Mo substituting for Al at the coincidence interface of NiAl(110) with bcc Ta(110), one solute atom per 0.70 nm², matched at 2:3 surface cells, rotated by 0°, Ta strained by 0.1% and 0.1% by r2SCAN (remark: not checked against measurements; an idealized interface, with no sites tried inside the Ta; the conductor would break within itself first) → substitutional-solute segregation energy to the NiAl fracture surface from bulk NiAl (negative for favorable segregation) -0.35 eV
P_Ni at the CSL interface between NiAl(110) and bilayer graphene, one solute atom per 1.04 nm², matched at 9:20 surface cells, rotated by 30°, graphene strained by 0.8% and -1.2% by r2SCAN+rVV10 (remark: not checked against measurements; an idealized interface, with no sites tried inside the graphene) → substitutional-solute segregation energy to the NiAl fracture surface from bulk NiAl (negative for favorable segregation) -1.96 eV